Formula  Symmetry  Case  Theory  Remark  Magnetic moment [μB/atom]
tetragonal GaNi4Pt4  I4/mmm  -  HSE06  -  0.46
tetragonal AlSnFe  I4mm  -  HSE03  -  0.40
orthorhombic PtMn5  Cmmm  +1.12% shear deformation between [001] and [100]  LDA (VWN)  -  0.00
Fe2Co2Si  R-3m  on the lattice of Fe2Co2Al  LDA  -  1.34
monoclinic PtVSe3Te  Cm  -  OFR2  -  0.17
CoFe5  Amm2  -  r2SCAN  doubtful: it relaxed to a cell whose proportions differ from the given one's by over 8%  2.62
tetragonal BiNi4Ag4  I4/mmm  constrained to the Ag4Cd4Bi lattice  HSE06  -  0.46
tetragonal UNCl  P4/nmm  -  rVV10  -  0.67